Computed values

| Compound | Space group | Functional | Remark | Result |
|---|---|---|---|---|
| MgSSe2Zn2 | #119 | GGA-PBEsol | - | hole mass (harmonic mean over directions) 0.348 m_e; shear modulus (Hill average) 23.35 GPa; Young's modulus (Hill average) 62.31 GPa; elastic constant C11 103.1 GPa; elastic constant C12 30.86 GPa |
| AgCuGeS4Zn | #82 | GGA-PBEsol | - | hole mass (harmonic mean over directions) 0.205 m_e; shear modulus (Hill average) 27.51 GPa; Young's modulus (Hill average) 73.84 GPa; elastic constant C11 99.65 GPa; elastic constant C12 65.74 GPa |
| BaSrB2Se5 | P1 | GGA-PBEsol | - | hole mass (harmonic mean over directions) 0.757 m_e; shear modulus (Hill average) 6.82 GPa; Young's modulus (Hill average) 17.97 GPa; Poisson's ratio (Hill average) 0.317; longitudinal speed of sound in a polycrystal 2.507 km/s |
| AgBaS3Y | #63 | GGA-PBEsol | - | hole mass (harmonic mean over directions) 0.521 m_e; shear modulus (Hill average) 29.96 GPa; Young's modulus (Hill average) 76.48 GPa; Poisson's ratio (Hill average) 0.276; longitudinal speed of sound in a polycrystal 4.353 km/s |
| CaCl6Mn | #5 | r2SCAN+rVV10 | doubtful | hole mass (harmonic mean over directions) 2.705 m_e |
| CsRb2InCl4 | P2/m | HSE | doubtful | hole mass (harmonic mean over directions) 2.488 m_e |
| CdO4Zn3 | #160 | TASK | - | hole mass (harmonic mean over directions) 0.729 m_e |
| Ca2CdO3 | #71 | r²SCAN | - | hole mass (harmonic mean over directions) 1.594 m_e |